Simulation summary

## amorphous In-Ga-Zn oxide (In:Ga:Zn = 4:1:1), O atom (bonded to 4 In; 3.30 Å from the defect) at an O vacancy holding two H (charge +2; as one H on metal and a hydroxyl; the missing O was bonded to 4 In; nearest metals In at 2.1 Å, In at 2.3 Å, In at 2.5 Å, In at 2.6 Å and Ga at 3.3 Å)
HSE06 on r2SCAN geometries results
remark: such values missed their lab check; a learned potential made the glass
quadrupole coupling C_Q of ¹⁷O: 3.22 MHz

## Sb on Ta's site in amorphous Ta50Si20N30, mean over sites
PBEsol on r2SCAN geometries results
remark: not checked against measurements; a learned potential made the glass; some hops differ from the host atom's; sites were chosen for an easy hop of the host's atom
binding energy to a neighbouring Ta vacancy (positive if they attract): 0.84 eV
activation energy of the vacancy hop relative to Ta's own (barrier difference less binding): -2.25 eV

## alpha-Al2O3, Si–Si complex (Si_Al–Si_Al), charge +1, spin 1/2, about C1 symmetry
r2SCAN on HSE06 geometries results
remark: this charge is never the stable one
net spin on all the Al atoms: 0.03 electrons
net spin on all the O atoms: 0.44 electrons
net spin on all the Si atoms: 0.53 electrons

## the gas-phase reaction Hf(tBu)(OMe)3 → Hf(OMe)3 + tBu
ωB97M-V//PBE0-D3(BJ) results
remark: not checked against measurements
Gibbs energy of reaction at 700 K and 1 bar: 128 kJ/mol

## beta-Si3N4, P–O complex (P_Si–O_i), net spin 0 μB at charge +1 and 1 μB at charge 0, in a metastable form at charge 0
DD-r2SCAN results
remark: the pair isn't bound at some charges; the carrier changes its orbital on the way; other motions may carry the capture; such barriers missed their lab check, and real ones can be far lower
Marcus capture barrier (electron capture at charge +1): 0.05 eV

## the reaction CH3CH2OH* → CH3CH2O* + H* on Ru(0001) precovered with 2.9 PF3 per nm², 1.02 nm² cell
r2SCAN+rVV10//rev-vdW-DF2 results
remark: the same calculation in rev-vdW-DF2 missed its lab check on clean surfaces' barriers
activation barrier from the adsorbed reactant: 0.91 eV
reverse activation barrier from the separately adsorbed products: 1.55 eV
energy of the transition state less that on the clean surface, both relative to the gas: -0.03 eV

## reaction Hf(CH3O)(MeCp)2(CH3)(NH3)* → Hf(CH3O)(MeCp)2(NH3)* + CH3* on Hf/N-terminated HfN(100)
r2SCAN+rVV10//rev-vdW-DF2 results
remark: this method puts whole depositions too far uphill
reaction energy (each species adsorbed separately): 0.43 eV

## Si(111) with each topmost Si atom capped by a single OH group, those unreacted O-H bonds that were held in place (1 per cell) around the step O-H* + HfCl4 → O-HfCl3* + HCl, 1.2 nm² cell
finite-field PBEsol results
remark: not checked against measurements; an idealized termination; each bond is taken as a local mode
summed infrared intensity of their stretches (before the step, field normal to the surface): 13 km/mol

## C (space group Fd-3m), Al on C's site next to Al on C's site, in its lowest form at each charge
DD-r2SCAN results
relaxation volume (charge 0): 16.2 Å³
slope of the formation energy with tensile biaxial strain in the (001) plane (charge 0): -849 meV/%
slope of the formation energy with tensile strain under uniaxial stress along [110] (charge 0, minimum over orientations): -564 meV/%
slope of the formation energy with tensile strain under uniaxial stress along [110] (charge 0, maximum over orientations): -276 meV/%

## Cl/Si0.5Ge0.5(100)-p(2×2) (buckled dimers) at 3.3 Cl nm⁻², from the clean surface, reaction Cl(g) → Cl(surface), 1.23 nm² cell
rev-vdW-DF2//r2SCAN+rVV10 results
remark: r2SCAN+rVV10 missed its lab check on metals; one random arrangement of the alloy
mean reaction energy (from zero up to this coverage): -3.80 eV

## RuSi (space group Pm-3m, #221), Os-for-Ru substitution (Os_Ru)
r²SCAN results
remark: not checked against measurements
solution energy (against bulk Os and bulk Ru): 0.61 eV

## Ru6 supported on trimethylsilylated α-cristobalite SiO2(101) with OSiMe3 and OH surface densities of 2.4 and 2.4 nm⁻², respectively, lowest heaped or upright form
r2SCAN+rVV10 results
remark: may include a change of the surface itself; an atom lies within the surface
shortest Ru-Ru distance within the cluster: 2.23 Å
shortest distance to a surface H atom: 2.02 Å
net Bader charge on the cluster: 0.17 e
net Hirshfeld spin moment on the cluster: 3.7 μB
adhesion energy against the free cluster frozen in this shape (positive if bound): 2.52 eV